Simulation summary

According to r2SCAN, an O atom (bonded to 3 In and 1 Zn; 3.81 Å from the defect) at an O vacancy holding one H (charge -1; as H on metal; the missing O was bonded to 4 In; nearest metals In at 1.9 Å, In at 2.0 Å, In at 2.5 Å, In at 2.7 Å and Ga at 3.6 Å) in InGaZnO4 in a low-density amorphous state at 5.53 g/cm³ (remark: not checked against measurements; a learned potential made the glass; metals trap two of the electrons, and in HSE06 such forms are almost never as stable as charge +1; includes a lasting rearrangement of the glass; without the cell's charged background, about 0.2 eV higher per unit of positive charge; with the core hole its sign may differ) has an initial-state chemical shift of the O 1s binding energy from its mean in the defect-free film of 0.72 eV and an initial-state O 1s core-level shift (CLS) from the same atom's binding energy in the pristine structure of 0.32 eV.